| compound | symmetry | functional | formation energy per atom [eV per atom] |
|---|---|---|---|
| monoclinic Ti₇NiSi₈ | Cm | DFT-PBE | -0.64 |